[MS1] Bi3SbTe4I4 in P3m1 (remark: doubtful: it includes the strain energy of another functional's geometry): energy of mixing from BiTeI and SbTeI in the P3m1 structure = 0.219 meV/atom
[EAM (force field)] Pt5Au in P4/mmm (remark: without LO-TO splitting): highest zone-center phonon = 147 cm-1
[r2SCAN meta-GGA] NaAg2AlCl6 in R3: hole mass (harmonic mean over directions) = 2.869 m_e
[PBEsol+DMFT] PtNi5 in P2/m: calculated band gap = 0.00 eV
[HSE06 hybrid DFT] Y3RuZn2 in P4/mmm: density of states within about 0.2 eV of the Fermi level = 0.612 states/eV per atom
[r2SCAN meta-GGA] ordered KBr0.25Cl0.75 in Imm2: mean electronic relative permittivity = 2.006, long-wavelength refractive index (mean over directions) = 1.416
[mBJ] BaMgPH in P63mc: electron effective mass = 0.48 m_e
[DFT (PBEsol)] TaMoAu2 in Cmmm: formation energy = 0.06 eV/atom
[HSE06 hybrid DFT] Cd3PbSe4 in Pmmm: volume = 24.6 Å³/atom
[DFT (PBEsol)] TaMoN2 in Pmm2: volume = 10.3 Å³/atom
[HSE06 hybrid DFT] RbAu in P-6m2: calculated band gap = 2.23 eV
[BEEF-vdW] Sc3Co6AlIn2 in C2/m: density of states within about 0.4 eV of the Fermi level = 0.544 states/eV per atom
[HSE06 hybrid DFT] RuPt3 in P4/mmm: calculated band gap = 0.00 eV
[SCAN+rVV10] ZrTi2Ni3Si3 in P3m1: calculated smallest direct gap = 1.147 eV
[DFT (PBEsol)] Mo2Ag2Cu in I4mm, at 8 GPa: density of states within about 0.2 eV of the Fermi level = 0.657 states/eV per atom
[DFT (PBEsol)] ZrV2C2 in R-3m (remark: without LO-TO splitting): highest zone-center phonon = 617 cm-1
[PET-OMat-S (machine-learned potential)] SrYAu2Zn2 in P-3m1: formation energy = -0.66 eV/atom
[r2SCAN meta-GGA] La2Mn2O3Te2 in Immm: formation energy = -2.38 eV/atom
[r2SCAN meta-GGA] SrPbP in P4/nmm (remark: without LO-TO splitting): highest zone-center phonon = 325 cm-1
[DFT (PBEsol)] Si2CGe in P-4m2, -0.5% axial strain in the [100] direction: lowest optical phonon at the zone centre (negative if imaginary) = 72.84 cm⁻¹
[DFT (PBEsol)] YCoGa2 in Cmcm: density of states within about 0.2 eV of the Fermi level = 0.820 states/eV per atom, shear modulus (Hill average) = 39.09 GPa, Young's modulus (Hill average) = 104.0 GPa, Poisson's ratio (Hill average) = 0.330, longitudinal speed of sound in a polycrystal = 4.648 km/s, transverse speed of sound in a polycrystal = 2.339 km/s
[PET-OMat-S (machine-learned potential)] HfSn2SiO8 in I-4m2 (remark: without LO-TO splitting): highest zone-center phonon = 908 cm-1
[r2SCAN+D3(BJ)] SrMgS2O8 in P-3m1 (remark: doubtful: it includes the strain energy of another functional's geometry): formation energy = -2.36 eV/atom
[DFT (PBEsol)] ZrHf2B6 in P6/mmm: elastic constant C33 = 459.0 GPa, elastic constant C44 = 275.0 GPa, Poisson's ratio (Hill average) = 0.132, longitudinal speed of sound in a polycrystal = 7.854 km/s, transverse speed of sound in a polycrystal = 5.113 km/s, elastic Debye temperature = 778.6 K